First-principles data

Y2FeN3 (Immm) by r²SCAN -> electron effective mass for density of states calculations 1.10 mₑ, electron effective mass in the lightest direction 0.24 mₑ, electron effective mass in the heaviest direction 0.83 mₑ, CB to CB+1 separation ΔE at the CBM k-point 0.80 eV, m*_DOS,h 1.29 mₑ, hole effective mass in the lightest direction 0.83 mₑ
Zn4In2O7 (P63/mmc) by r²SCAN -> electron effective mass for density of states calculations 0.21 mₑ, electron effective mass in the lightest direction 0.22 mₑ, electron effective mass in the heaviest direction 0.22 mₑ, CB to CB+1 separation ΔE at the CBM k-point 0.38 eV, m*_DOS,h 5.55 mₑ, hole effective mass in the lightest direction 2.49 mₑ
rock-salt lead monoselenide by r2SCAN+rVV10 -> electron effective mass for density of states calculations 0.40 mₑ, electron effective mass in the lightest direction 0.17 mₑ, electron effective mass in the heaviest direction 0.17 mₑ, CB to CB+1 separation ΔE at the CBM k-point 1.36 eV, m*_DOS,h 0.36 mₑ, hole effective mass in the lightest direction 0.15 mₑ; vs lab value: electron mass = 0.07 m_e (300 K), hole mass = 0.34 m_e (weighted average)
yttrium sesquibromide (C2/m) by r²SCAN -> electron effective mass for density of states calculations 4.46 mₑ, electron effective mass in the lightest direction 0.99 mₑ, electron effective mass in the heaviest direction 38.19 mₑ, CB to CB+1 separation ΔE at the CBM k-point 0.31 eV, m*_DOS,h 8.32 mₑ, hole effective mass in the lightest direction 3.07 mₑ
AsTeCl (C2/m) by r2SCAN+rVV10 -> electron effective mass for density of states calculations 0.47 mₑ, electron effective mass in the lightest direction 0.21 mₑ, electron effective mass in the heaviest direction 0.54 mₑ, CB to CB+1 separation ΔE at the CBM k-point 1.51 eV, m*_DOS,h 1.09 mₑ, hole effective mass in the lightest direction 0.23 mₑ
beta-gallium monosulfide by r2SCAN+rVV10 -> electron effective mass for density of states calculations 1.72 mₑ, electron effective mass in the lightest direction 0.48 mₑ, electron effective mass in the heaviest direction 0.69 mₑ, CB to CB+1 separation ΔE at the CBM k-point 0.28 eV, m*_DOS,h 1.15 mₑ, hole effective mass in the lightest direction 0.21 mₑ
MgZnAs4 (F222) by r2SCAN+rVV10 -> electron effective mass for density of states calculations 0.23 mₑ, electron effective mass in the lightest direction 0.18 mₑ, electron effective mass in the heaviest direction 0.31 mₑ, CB to CB+1 separation ΔE at the CBM k-point 0.35 eV, m*_DOS,h 0.37 mₑ, hole effective mass in the lightest direction 0.19 mₑ
Sr3BeO4 (R-3c) by r²SCAN -> electron effective mass for density of states calculations 0.48 mₑ, electron effective mass in the lightest direction 0.37 mₑ, electron effective mass in the heaviest direction 0.57 mₑ, CB to CB+1 separation ΔE at the CBM k-point 1.25 eV, m*_DOS,h 4.50 mₑ, hole effective mass in the lightest direction 1.88 mₑ
Rb2HgCdBr6 (Fm-3m) by r2SCAN+rVV10 -> electron effective mass for density of states calculations 0.14 mₑ, electron effective mass in the lightest direction 0.14 mₑ, electron effective mass in the heaviest direction 0.14 mₑ, CB to CB+1 separation ΔE at the CBM k-point 4.47 eV, m*_DOS,h 3.59 mₑ, hole effective mass in the lightest direction 0.59 mₑ
Ag3BiO3 (I41) by r²SCAN -> electron effective mass for density of states calculations 2.45 mₑ, electron effective mass in the lightest direction 1.00 mₑ, electron effective mass in the heaviest direction 2.29 mₑ, CB to CB+1 separation ΔE at the CBM k-point 0.26 eV, m*_DOS,h 7.26 mₑ, hole effective mass in the lightest direction 2.10 mₑ
LiCrS2 (I41/amd) by r²SCAN -> electron effective mass for density of states calculations 0.91 mₑ, electron effective mass in the lightest direction 0.20 mₑ, electron effective mass in the heaviest direction 20.31 mₑ, CB to CB+1 separation ΔE at the CBM k-point 0.27 eV, m*_DOS,h 3.28 mₑ, hole effective mass in the lightest direction 0.64 mₑ
Ge2TeSe (P21/m) by r2SCAN+rVV10 -> electron effective mass for density of states calculations 0.79 mₑ, electron effective mass in the lightest direction 0.09 mₑ, electron effective mass in the heaviest direction 2.09 mₑ, CB to CB+1 separation ΔE at the CBM k-point 1.33 eV, m*_DOS,h 0.96 mₑ, hole effective mass in the lightest direction 0.42 mₑ